DD-PBE0 on HSE06 geometries predicts that the (Y$_\text{Al}$ + Ti$_\text{Al}$) complex in wurtzite AlN (charge 0, spin 1/2, about Cs symmetry, nucleus: Al with 4 N at 1.84 to 1.91 Å, 3.22 Å from the atom with the most spin, mean of 2 alike) (remark: the isotropic part lacks core polarization) has an isotropic ²⁷Al hyperfine coupling a of 1.93 MHz and an axial ²⁷Al hyperfine coupling b (A∥ = a + 2b) of 0.65 MHz.
PBEsol on HSE06 geometries gives the Ni$_\text{i}$ defect in α-Al$_2$O$_3$ (charge -1, spin 1/2, about C1 symmetry, nucleus: Al with 5 O at 1.79 to 2.15 Å and 1 Ni at 2.18 Å, 2.18 Å from the atom with the most spin) (remark: this charge is never the stable one; the isotropic part lacks core polarization) an isotropic ²⁷Al hyperfine coupling a of 98.6 MHz and an axial ²⁷Al hyperfine coupling b (A∥ = a + 2b) of 1.82 MHz.